First-principles data

Formula	Symmetry	System	Theory	Remark	Electron effective mass m* [m_e]
trigonal C₃Si₂Sn	P3m1, #156	-	DFT (LDA)	-	0.31
monoclinic LiMoO₈P₂	P2₁/c, #14	-1.5% axial strain in the [100] direction	DFT-PBE	doubtful: the gap is so narrow that the bands may be inverted	1.97